crystal; symmetry; case; functional; result
K2NaYCl6; R-3; -; PBEsol; computed band gap 5.31 eV
HfZr3O8; C222; neutral Zr vacancy (site 1 of 2), 36-atom cell; HSE06; "mean outward shift of the defect site's first shell of neighbours 0.210 Å; largest shift of a host atom 0.340 Å"